DFT results

Compound; Space group; Functional; Assured HSE06 electron DOS effective mass [m0]; min[E_CB2(k) − E_CB1(k)] for k near the CBM (HSE06, up to 5 eV) [eV]
cubic Tl2TeCl6; Fm-3m; DFT-HSE06; 1.58; 0.69